## MgHf4N5 (I4/m), (001) surface, slab thickness = 8.9 Å
PBEsol results
D(E) averaged from about 0.2 eV below to about 0.2 eV above E_F: 0.169 states/eV per atom